DFT results

Formula & Space group & Case & experiment & Theory & Result \\
\hline
Al1 Mo1 Ni2 & P4/mmm & - & - & LDA (VWN)+SOC & density of states within about 0.2 eV of the Fermi level 0.773 states/eV per atom; mean Fermi velocity 3.827 10⁵ m/s \\
Hf3 Mo1 N1 & Pm$\bar{3}$m & - & - & WC & density of states within about 0.2 eV of the Fermi level 0.583 states/eV per atom \\
La3Ge & Pm-3m & on the lattice of La3Sn & - & WC & density of states within about 0.2 eV of the Fermi level 1.306 states/eV per atom \\
RhNi2Mg3 & P4/mmm & - & - & r2SCAN+rVV10 & density of states within about 0.2 eV of the Fermi level 0.364 states/eV per atom \\
B1 Si2 Ta6 & P$\bar{6}$2m & - & - & DFT-PBEsol & density of states within about 0.2 eV of the Fermi level 0.980 states/eV per atom \\
Ba1 P1 Ru1 & P4/nmm & - & - & AM05 & density of states within about 0.2 eV of the Fermi level 0.645 states/eV per atom \\
Hf2 Mn1 Rh1 & P4/mmm & - & - & PBEsol+SOC & density of states within about 0.2 eV of the Fermi level 0.320 states/eV per atom \\
3R-tantalum diselenide & - & +1.5% shear strain between [1-100] and [11-20] & - & rVV10 & density of states within about 0.2 eV of the Fermi level 0.845 states/eV per atom; mean Fermi velocity 2.511 10⁵ m/s; energy relative to the unstrained cell 0.810 meV/atom; shear stress 0.739 GPa \\
AlB2-type hafnium diboride & P6/mmm & +2.25% biaxial strain in the (10-10) plane, other dimensions held & - & DFT-HSE06 & density of states within about 0.2 eV of the Fermi level 0.090 states/eV per atom; energy relative to the unstrained cell 19.97 meV/atom; mean in-plane stress, positive in tension 13.70 GPa \\
Ga1 Rh1 Zr4 & I422 & - & - & MS-PBEl & density of states within about 0.2 eV of the Fermi level 0.875 states/eV per atom \\
Ag2 Al3 Sr1 & P6/mmm & - & - & DFT-r2SCAN & density of states within about 0.2 eV of the Fermi level 0.278 states/eV per atom \\
Au5 Sn1 & C2 & - & - & mBEEF & density of states within about 0.2 eV of the Fermi level 0.263 states/eV per atom \\
Mo1 Ta7 & Cmmm & -2.4% biaxial strain in the (010) plane & - & rev-vdW-DF2 & density of states within about 0.2 eV of the Fermi level 1.189 states/eV per atom \\
copper germanide & I4/mmm & - & - & r2SCAN+rVV10 & density of states within about 0.2 eV of the Fermi level 0.243 states/eV per atom; mean Fermi velocity 9.031 10⁵ m/s; energy relative to the Pm-3m structure 0.17 meV/atom \\
P2 Ru2 Y1 & I4/mmm & +3.38% shear strain between [100] and [001] & - & r2SCAN+SOC & density of states within about 0.2 eV of the Fermi level 0.355 states/eV per atom \\
Heusler Co$_2$MnGa & - & +1.5% uniaxial strain along [111] & unstrained Co2MnGa (L21, Fm-3m): ordered moment = 3 μB (for Mn) & DFT-HSE06 & density of states within about 0.2 eV of the Fermi level 0.266 states/eV per atom; spin polarisation near the Fermi level -6.31 %; largest spin moment on one atom 4.014 μB \\